| crystal | space group | system | theory | remark | E$_f$ [eV atom⁻¹] |
|---|---|---|---|---|---|
| Ta$_2$CoNiSi$_2$ | R$\bar{3}$m | - | PET-OMat-S (machine-learned potential) | - | -0.13 |
| Ti$_3$ZrNb$_2$GeSi$_2$ | Amm2 | - | hybrid DFT (HSE06) | doubtful: it includes the strain energy of another functional's geometry | -0.79 |
| NaScTe2 | R-3m | - | MACE-MPA-0 (machine-learned potential) | - | -1.22 |
| CuSc$_2$AlO$_5$ | P3m1 | - | RPA@r2SCAN | - | -2.80 |
| InCuGa$_2$O$_4$ | P$\bar{6}$m2 | - | MACE-MPA-0 (machine-learned potential) | - | -1.50 |
| Ag$_2$CdSiSeTe$_3$ | Aem2 | Cm order with 42% unlike pairs | DFT-PBEsol | - | -0.16 |
| In$_3$GaSe$_3$S | R3m | - | r2SCAN+D3(BJ) | - | -0.67 |
| Sr2YScAu4Zn4 | C2/m | - | BLYP | doubtful: it includes the strain energy of another functional's geometry | -0.70 |
| HfCoAl$_5$ | P4/mmm | - | PET-OMat-S (machine-learned potential) | - | -0.45 |
| PdS$_2$F$_6$ | P$\bar{1}$ | - | PET-MAD-S 1.6 (machine-learned potential) | doubtful: it includes the strain energy of another functional's geometry | -1.38 |
| Ag$_2$HgGeSe$_2$Te$_2$ | P1 | P1 order with 50% unlike pairs | PET-OMat-S (machine-learned potential) | - | -0.11 |
| Ba2Pt3AuSn4 | P-4m2 | - | PET-OMat-S (machine-learned potential) | - | -0.74 |
| RbAg$_3$Br$_6$ | Cmmm | - | DFT (r2SCAN) | - | -0.80 |
| CaAgBi | P6$_3$/mmc | - | SevenNet-0 (machine-learned potential) | doubtful: it relaxed to a cell whose proportions differ from the given one's by over 8% | -0.54 |
| AsS$_2$ | P$\bar{3}$m1 | - | RPA@r2SCAN | doubtful: it includes the strain energy of another functional's geometry | -0.05 |
| Y$_2$AuCu | Fm$\bar{3}$m | - | rev-vdW-DF2 | - | -0.59 |